Simulation summary

formula, space group, functional, remark, ΔHf [eV atom⁻¹], experiment
ordered Cd0.2Zn0.8O, "R3m, no. 160", PBE, -, -1.32, -
FeMnCoS4, "Imma, no. 74", MACE-MPA-0 (machine-learned potential), not the ground state, -0.46, -
SrGeS3, R3m, PBE, doubtful: it includes the strain energy of another functional's geometry, -0.54, -
Mn3AlB2, P63/mmc, PBE, -, -0.16, -
zirconium nitride, "P63/mmc, no. 194", SCAN, doubtful: it includes the strain energy of another functional's geometry, -1.96, ZrN (Fm-3m): formation enthalpy -87 kcal/mol (298 K)
NiGeS2, "P-3m1, no. 164", RPBE, doubtful: it includes the strain energy of another functional's geometry, -0.02, -
ordered LiIn0.5Al0.5S2, "I-4, no. 82", PBE, doubtful: it includes the strain energy of another functional's geometry, -1.12, -
ScZnSi, P-6m2, PBEsol, -, -0.58, -
SnPtCdLi, "F-43m, no. 216", LDA, -, -0.52, -
SnHfO4, "P21/c, no. 14", PBE, -, -2.49, -
InAl5As6, "Cm, no. 8", r²SCAN, doubtful: it includes the strain energy of another functional's geometry, -0.59, -
CuSe2NbO7, Cmcm, PBE+D3(BJ), -, -1.27, -
VTaSe5, "Pm, no. 6", PBE, -, -0.44, -
WTi4C5, "R-3m, no. 166", PBEsol, doubtful: it includes the strain energy of another functional's geometry, -0.81, -
SnMgP2, "R3m, no. 160", SevenNet-0 (machine-learned potential), -, -0.27, -
Zr2HfGe2O10, "R-3m, no. 166", MACE-MPA-0 (machine-learned potential), -, -2.58, -
NbSnTiSe6, "Cm, no. 8", PBE, doubtful: it includes the strain energy of another functional's geometry, -0.71, -
ordered NaBeAs0.5Sb0.5, "P-6m2, no. 187", PBEsol, -, -0.23, -
Al2O2Se, I4/mmm, PBEsol, -, -1.89, -
MnPTe3, "C2, no. 5", rev-vdW-DF2, -, 0.00, -
ordered Mg0.2Hg0.8S0.2Se0.8, "Imm2, no. 44", PBE+D3(BJ), doubtful: the cell isn't fully relaxed, -0.39, -
BaPbZr2O6, P4/mmm, LAK, doubtful: it includes the strain energy of another functional's geometry, -3.21, -
Ni4PtFeMn2, "Pmm2, no. 25", PBE, doubtful: it includes the strain energy of another functional's geometry, -0.10, -
In2AlN2As, P3m1, SevenNet-0 (machine-learned potential), -, -0.24, -